DFT results

[HISS] V_C near the 4H-SiC/SiO2 interface, SiO2 on both polar faces, 1.3 Å from the SiO2/4H-SiC(0001) interface (Si face, interface 1), on the SiC side, site bonded to 4 Si (remark: one site in one model; the defect moves or rebonds away from this site; the same calculation in HSE06 missed its lab check): transition level above valence band of 4H-SiC (+2/+1) = 1.78 eV
[TASK] H interstitial near the Al2O3/4H-SiC(0001) interface, 3.7 Å into the amorphous Al2O3 from interface 1, the Si face, (0001), of 4H-SiC against Al2O3, bonded to 1 O at charge +1, bonded to 2 Al at charge -1 (remark: one site in one model; its depth differs with its charge; the same calculation in HSE06 missed its lab check): transition level above valence band of 4H-SiC (+1/-1) = 1.90 eV